[r²SCAN] La3RhC4 (C2/m) (remark: metallic, and in good metals electrons carry most of the heat): B/G = 3.19, longitudinal sound velocity v_L = 4.58 km/s, transverse wave speed c_T = 2.15 km/s, mean sound speed = 2.42 km/s, Debye temperature θ_D = 276 K, minimum lattice thermal conductivity = 0.72 W/m-K
[r²SCAN] alpha-Li₃AlH₆: B/G = 1.42, longitudinal sound velocity v_L = 8.34 km/s, transverse wave speed c_T = 5.02 km/s, mean sound speed = 5.56 km/s, Debye temperature θ_D = 805 K, minimum lattice thermal conductivity = 2.4 W/m-K
[r2SCAN+rVV10] monoclinic C₈H₈CoN₄O₂S₂ (P2₁/c): B/G = 3.39, longitudinal sound velocity v_L = 3.87 km/s, transverse wave speed c_T = 1.78 km/s, mean sound speed = 2.00 km/s, Debye temperature θ_D = 269 K, minimum lattice thermal conductivity = 0.84 W/m-K
[r²SCAN] orthorhombic Mg₁₄AlBi (Amm2) (remark: metallic, and in good metals electrons carry most of the heat): B/G = 2.24, longitudinal sound velocity v_L = 5.02 km/s, transverse wave speed c_T = 2.66 km/s, mean sound speed = 2.97 km/s, Debye temperature θ_D = 312 K, minimum lattice thermal conductivity = 0.72 W/m-K
[r2SCAN+rVV10] rhombohedral V₂Mo₂O₁₁ (R-3m): B/G = 2.09, longitudinal sound velocity v_L = 5.36 km/s, transverse wave speed c_T = 2.89 km/s, mean sound speed = 3.23 km/s, Debye temperature θ_D = 402 K, minimum lattice thermal conductivity = 1.1 W/m-K
[r²SCAN] cubic TaIrSn (F-43m): B/G = 2.37, longitudinal sound velocity v_L = 4.75 km/s, transverse wave speed c_T = 2.47 km/s, mean sound speed = 2.76 km/s, Debye temperature θ_D = 304 K, minimum lattice thermal conductivity = 0.74 W/m-K
[r²SCAN] monoclinic FeIr₂ (C2/m) (remark: metallic, and in good metals electrons carry most of the heat): B/G = 2.10, longitudinal sound velocity v_L = 5.04 km/s, transverse wave speed c_T = 2.72 km/s, mean sound speed = 3.03 km/s, Debye temperature θ_D = 379 K, minimum lattice thermal conductivity = 1.0 W/m-K
[r²SCAN] Mg2Pd3In (P-3m1) (remark: metallic, and in good metals electrons carry most of the heat): B/G = 3.65, longitudinal sound velocity v_L = 4.39 km/s, transverse wave speed c_T = 1.97 km/s, mean sound speed = 2.22 km/s, Debye temperature θ_D = 261 K, minimum lattice thermal conductivity = 0.72 W/m-K
[r²SCAN] tetragonal La₂RuPN (P4/nmm) (remark: metallic, and in good metals electrons carry most of the heat): B/G = 1.92, longitudinal sound velocity v_L = 4.90 km/s, transverse wave speed c_T = 2.72 km/s, mean sound speed = 3.03 km/s, Debye temperature θ_D = 332 K, minimum lattice thermal conductivity = 0.78 W/m-K
[r²SCAN] La3MnGa3 (C2/m) (remark: metallic, and in good metals electrons carry most of the heat): B/G = 1.92, longitudinal sound velocity v_L = 3.72 km/s, transverse wave speed c_T = 2.06 km/s, mean sound speed = 2.30 km/s, Debye temperature θ_D = 231 K, minimum lattice thermal conductivity = 0.50 W/m-K
[r²SCAN] tetragonal BaCoRuGe₂ (I-4m2) (remark: metallic, and in good metals electrons carry most of the heat): B/G = 1.52, longitudinal sound velocity v_L = 4.13 km/s, transverse wave speed c_T = 2.45 km/s, mean sound speed = 2.71 km/s, Debye temperature θ_D = 295 K, minimum lattice thermal conductivity = 0.67 W/m-K
[r2SCAN+rVV10] Hg3BeTe4 (I-42m): B/G = 2.66, longitudinal sound velocity v_L = 3.08 km/s, transverse wave speed c_T = 1.54 km/s, mean sound speed = 1.73 km/s, Debye temperature θ_D = 164 K, minimum lattice thermal conductivity = 0.35 W/m-K
[r²SCAN] TiZn2 (Fd-3m) (remark: metallic, and in good metals electrons carry most of the heat): B/G = 1.51, longitudinal sound velocity v_L = 5.79 km/s, transverse wave speed c_T = 3.43 km/s, mean sound speed = 3.80 km/s, Debye temperature θ_D = 462 K, minimum lattice thermal conductivity = 1.2 W/m-K
[r2SCAN+rVV10] rhombohedral IrBi₄ (R-3m) (remark: metallic, and in good metals electrons carry most of the heat): B/G = 3.40, longitudinal sound velocity v_L = 1.97 km/s, transverse wave speed c_T = 0.91 km/s, mean sound speed = 1.02 km/s, Debye temperature θ_D = 96 K, minimum lattice thermal conductivity = 0.21 W/m-K
[r²SCAN] cubic Ba₂SrSeO₆ (Fm-3m): B/G = 1.94, longitudinal sound velocity v_L = 5.69 km/s, transverse wave speed c_T = 3.14 km/s, mean sound speed = 3.50 km/s, Debye temperature θ_D = 426 K, minimum lattice thermal conductivity = 1.1 W/m-K
[r²SCAN] tetragonal Y₃HfIr₄ (P4/mmm) (remark: metallic, and in good metals electrons carry most of the heat): B/G = 3.16, longitudinal sound velocity v_L = 4.10 km/s, transverse wave speed c_T = 1.94 km/s, mean sound speed = 2.18 km/s, Debye temperature θ_D = 242 K, minimum lattice thermal conductivity = 0.62 W/m-K
[r²SCAN] tetragonal HfTi₄In₅ (P4/mmm) (remark: metallic, and in good metals electrons carry most of the heat): B/G = 1.64, longitudinal sound velocity v_L = 4.66 km/s, transverse wave speed c_T = 2.70 km/s, mean sound speed = 3.00 km/s, Debye temperature θ_D = 331 K, minimum lattice thermal conductivity = 0.77 W/m-K
[r²SCAN] tetragonal Li₂TiF₆ (P4₂/mnm): B/G = 1.73, longitudinal sound velocity v_L = 5.73 km/s, transverse wave speed c_T = 3.27 km/s, mean sound speed = 3.64 km/s, Debye temperature θ_D = 494 K, minimum lattice thermal conductivity = 1.4 W/m-K
[r²SCAN] monoclinic Ti₂NiPtSn₂ (Pm): B/G = 2.11, longitudinal sound velocity v_L = 5.15 km/s, transverse wave speed c_T = 2.78 km/s, mean sound speed = 3.10 km/s, Debye temperature θ_D = 349 K, minimum lattice thermal conductivity = 0.85 W/m-K
[r²SCAN] Sr3P4O13 (P-1): B/G = 1.94, longitudinal sound velocity v_L = 5.34 km/s, transverse wave speed c_T = 2.95 km/s, mean sound speed = 3.29 km/s, Debye temperature θ_D = 411 K, minimum lattice thermal conductivity = 1.1 W/m-K
[r²SCAN] infinite-layer CaCuO₂: B/G = 1.83, longitudinal sound velocity v_L = 6.99 km/s, transverse wave speed c_T = 3.93 km/s, mean sound speed = 4.38 km/s, Debye temperature θ_D = 575 K, minimum lattice thermal conductivity = 1.6 W/m-K
[r²SCAN] rhombohedral BaRhPd₂Ga₄ (R-3m) (remark: metallic, and in good metals electrons carry most of the heat): B/G = 2.34, longitudinal sound velocity v_L = 4.07 km/s, transverse wave speed c_T = 2.12 km/s, mean sound speed = 2.37 km/s, Debye temperature θ_D = 263 K, minimum lattice thermal conductivity = 0.64 W/m-K
[r²SCAN] Pd4Cu3Zn2 (P-3m1) (remark: metallic, and in good metals electrons carry most of the heat): B/G = 3.92, longitudinal sound velocity v_L = 4.62 km/s, transverse wave speed c_T = 2.02 km/s, mean sound speed = 2.28 km/s, Debye temperature θ_D = 286 K, minimum lattice thermal conductivity = 0.85 W/m-K
[r²SCAN] Nd2Fe2Si2C (C2/m) (remark: metallic, and in good metals electrons carry most of the heat): B/G = 1.44, longitudinal sound velocity v_L = 5.23 km/s, transverse wave speed c_T = 3.14 km/s, mean sound speed = 3.47 km/s, Debye temperature θ_D = 401 K, minimum lattice thermal conductivity = 0.96 W/m-K
[r2SCAN+rVV10] monoclinic Cs₂Ag₂Ni(SCN)₆·2H₂O (P2₁/c): B/G = 2.64, longitudinal sound velocity v_L = 2.77 km/s, transverse wave speed c_T = 1.39 km/s, mean sound speed = 1.56 km/s, Debye temperature θ_D = 179 K, minimum lattice thermal conductivity = 0.46 W/m-K
[r²SCAN] Ta3Nb2Au (P4/mmm) (remark: metallic, and in good metals electrons carry most of the heat): B/G = 3.69, longitudinal sound velocity v_L = 4.33 km/s, transverse wave speed c_T = 1.93 km/s, mean sound speed = 2.18 km/s, Debye temperature θ_D = 248 K, minimum lattice thermal conductivity = 0.67 W/m-K
[r²SCAN] tolovkite (IrSbS) (P213): B/G = 1.56, longitudinal sound velocity v_L = 5.23 km/s, transverse wave speed c_T = 3.07 km/s, mean sound speed = 3.41 km/s, Debye temperature θ_D = 382 K, minimum lattice thermal conductivity = 0.90 W/m-K
[r²SCAN] monoclinic ZrO(SO₄) (C2/c): B/G = 1.64, longitudinal sound velocity v_L = 5.50 km/s, transverse wave speed c_T = 3.19 km/s, mean sound speed = 3.54 km/s, Debye temperature θ_D = 439 K, minimum lattice thermal conductivity = 1.1 W/m-K
[r²SCAN] orthorhombic LaY₂Sn (Cmcm) (remark: metallic, and in good metals electrons carry most of the heat): B/G = 1.89, longitudinal sound velocity v_L = 3.88 km/s, transverse wave speed c_T = 2.16 km/s, mean sound speed = 2.41 km/s, Debye temperature θ_D = 224 K, minimum lattice thermal conductivity = 0.45 W/m-K
[r²SCAN] tetragonal Sc₃Ni₂Au (P4/mmm) (remark: metallic, and in good metals electrons carry most of the heat): B/G = 2.68, longitudinal sound velocity v_L = 4.86 km/s, transverse wave speed c_T = 2.43 km/s, mean sound speed = 2.72 km/s, Debye temperature θ_D = 316 K, minimum lattice thermal conductivity = 0.82 W/m-K
[r²SCAN] Zr3Ni8Au (P3m1) (remark: metallic, and in good metals electrons carry most of the heat): B/G = 2.42, longitudinal sound velocity v_L = 5.48 km/s, transverse wave speed c_T = 2.83 km/s, mean sound speed = 3.17 km/s, Debye temperature θ_D = 397 K, minimum lattice thermal conductivity = 1.1 W/m-K
[r2SCAN+rVV10] monoclinic TeS₂O₈ (C2/m): B/G = 2.33, longitudinal sound velocity v_L = 3.33 km/s, transverse wave speed c_T = 1.74 km/s, mean sound speed = 1.94 km/s, Debye temperature θ_D = 244 K, minimum lattice thermal conductivity = 0.67 W/m-K